DFT results

[r²SCAN+rVV10] pristine Cu(111), reaction HfCl4 → HfCl3* + Cl* at a full inhibitor layer of 1,3-diisopropylimidazol-2-ylidene (bound by IiPr → IiPr*; 1.3 per nm²), less one molecule per cell,, 1.48 nm² surface unit cell (remark: not checked against measurements): E_TS relative to the separated reactants = -1.39 eV, activation energy E_a referenced to the adsorbed state = 0.19 eV, ΔE‡ shift of the TS level by the inhibitor (inhibited − uninhibited, best site on each) = -0.27 eV, energy change of reaction from isolated reactants to adsorbed products = -1.49 eV
[optB88-vdW//r²SCAN+rVV10] pristine W(110), reaction HfCl4 → HfCl3* + Cl* at a full inhibitor layer of (tert-butyl)(dimethylamino)dimethylsilane (bound by SiMe2(tBu)(NMe2) → SiC8H20N* + ½ H2; 2.0 per nm²), less one molecule per cell,, 1.48 nm² surface unit cell (remark: not checked against measurements): E_TS relative to the separated reactants = -2.55 eV, activation energy E_a referenced to the adsorbed state = 0.54 eV, ΔE‡ shift of the TS level by the inhibitor (inhibited − uninhibited, best site on each) = -0.10 eV, energy change of reaction from isolated reactants to adsorbed products = -2.60 eV
[rev-vdW-DF2//r²SCAN+rVV10] pristine Ru(0001), reaction RuO4 → RuO3* + O* at a full inhibitor layer of acetic acid (bound by AcOH → C2H3O2* + ½ H2; 7.6 per nm²), 1.57 nm² surface unit cell (remark: not checked against measurements; from a constrained structure, not a true saddle; the inhibitors move aside, over an unknown barrier; the top may be a constrained point on the way into the layer): E_TS relative to the separated reactants = 0.34 eV, ΔE‡ shift of the TS level by the inhibitor (inhibited − uninhibited, best site on each) = 4.88 eV
[r²SCAN+rVV10] amorphous Al2O3 surface with 7.2 F atoms per nm², reaction F* + MoCl5 → Cl* + MoFCl4 at a full inhibitor layer of aniline (bound by aniline → aniline*; 0.9 per nm²), 1.11 nm² surface unit cell (remark: not checked against measurements; from a constrained structure, not a true saddle; one patch of a glass that a learned potential made; the products lie above the transition state; the slab has a lower form): E_TS relative to the separated reactants = -0.44 eV, ΔE‡ shift of the TS level by the inhibitor (inhibited − uninhibited, best site on each) = 0.11 eV
[r²SCAN+rVV10] bare TiN(100), reaction Si2Cl6 → Si(SiCl3)Cl2* + Cl* at a full inhibitor layer of aniline (bound by aniline → C6H6N* + ½ H2; 4.5 per nm²), less one molecule per cell,, 1.78 nm² cell (remark: not checked against measurements; from a constrained structure, not a true saddle; the top may be a constrained point on the way into the layer): E_TS relative to the separated reactants = 0.19 eV, ΔE‡ shift of the TS level by the inhibitor (inhibited − uninhibited, best site on each) = 3.13 eV
[HSE06-D3(BJ)//r²SCAN+rVV10] monoclinic HfO2(-111) hydroxylated to 2.3 OH/nm² at terminal sites and 2.3 OH/nm² at bridging sites, reaction O-H* + MoO2Cl2 → O-MoO2Cl* + HCl at a full inhibitor layer of (dimethylamino)trimethylsilane (bound by SiMe3(NMe2) + H* → SiC3H9* + C2H7N; 3.1 per nm²), less one molecule per cell,, 1.31 nm² surface unit cell (remark: not checked against measurements; a lower path may exist; the reference layer relaxed to a lower form; the top may be a constrained point on the way into the layer): E_TS relative to the separated reactants = -0.35 eV, ΔE‡ shift of the TS level by the inhibitor (inhibited − uninhibited, best site on each) = 1.65 eV
[r²SCAN+rVV10] wurtzite CoO(0001) with 5.7 bridging OH per nm² (a model of cobalt's native oxide), reaction Ru(tmm)(CO)3 → C7H5O3Ru* + H* (by C-H scission, and then H2O leaves to the gas; Ru(tmm)(CO)3 = tricarbonyl(trimethylenemethane)ruthenium) at a full inhibitor layer of 3-hexyne (bound by hexyne + H* → C6H11*; 2.8 per nm²), less one molecule per cell,, 1.40 nm² cell (remark: not checked against measurements; from a constrained structure, not a true saddle; the highest top is that of the by-product's leaving; the true top may be higher): E_TS relative to the separated reactants = 1.27 eV, activation energy E_a referenced to the adsorbed state = 1.97 eV, energy of an earlier top, at which the bonds change (relative to the separated reactants) = 0.32 eV
[optB88-vdW//r²SCAN+rVV10] amorphous Ta2O5 with 4.7 OH per 100 Å² of surface, reaction Ru(tmm)(CO)3 → Ru(tmm)(CO)2* + CO (Ru(tmm)(CO)3 = tricarbonyl(trimethylenemethane)ruthenium) at a full inhibitor layer of butylphosphonic acid (bound by BuPO3H2 + OH* → PC4H10O3* + H2O; 4.7 per nm²), 1.27 nm² surface unit cell (remark: not checked against measurements; a structure isn't fully relaxed; from a constrained structure, not a true saddle; one patch of a glass that a learned potential made; other bonds change too; the inhibitors move aside, over an unknown barrier; the slab has a lower form): E_TS relative to the separated reactants = 9.09 eV, activation energy E_a referenced to the adsorbed state = 9.81 eV, ΔE‡ shift of the TS level by the inhibitor (inhibited − uninhibited, best site on each) = 8.55 eV
[optB88-vdW//r²SCAN+rVV10] amorphous SiO2 with 4.1 OH per 100 Å² of surface, reaction O-[C6H15Si]* + Ru(EtCp)2 → O-Ru(EtCp)* + [C6H15Si]EtCp (Ru(EtCp)2 = bis(ethylcyclopentadienyl)ruthenium) at a full inhibitor layer of (tert-butyl)(dimethylamino)dimethylsilane (bound by SiMe2(tBu)(NMe2) + H* → SiC6H15* + C2H7N; 2.1 per nm²), 1.45 nm² surface unit cell (remark: not checked against measurements; from a constrained structure, not a true saddle; one patch of a glass that a learned potential made; the slab has a lower form): E_TS relative to the separated reactants = 5.01 eV, activation energy E_a referenced to the adsorbed state = 6.15 eV
[r²SCAN+rVV10] hydroxylated (0001) surface of wurtzite ZnO with 5.6 bridging OH groups per nm², reaction HfCp(NMe2)3 → Hf(C5H5)(NMe2)2* + NMe2* (HfCp(NMe2)3 = (cyclopentadienyl)tris(dimethylamido)hafnium), 1.08 nm² surface unit cell (remark: this method missed its lab check on barriers; the polar slab has an unscreened field; the saddle may be that of another motion): E_TS relative to the separated reactants = -1.58 eV
[rev-vdW-DF2//r²SCAN+rVV10] amorphous WO3 with an OH density of 4.1 nm⁻², as a model of native W oxide, reaction MoCl5 → MoCl4* + Cl* at a full inhibitor layer of acetic acid (bound by AcOH + OH* → C2H3O2* + H2O; 3.4 per nm²), 1.46 nm² surface unit cell (remark: not checked against measurements; one patch of a glass that a learned potential made): E_TS relative to the separated reactants = -0.46 eV, activation energy E_a referenced to the adsorbed state = 0.51 eV, ΔE‡ shift of the TS level by the inhibitor (inhibited − uninhibited, best site on each) = 0.09 eV, energy change of reaction from isolated reactants to adsorbed products = -1.15 eV